Calculated properties

compound & symmetry & method & lowest optical phonon at the zone centre (negative if imaginary) [cm⁻¹] \\
\hline
MnTiF6 & R-3 & DFT (PBEsol) & 57.20 \\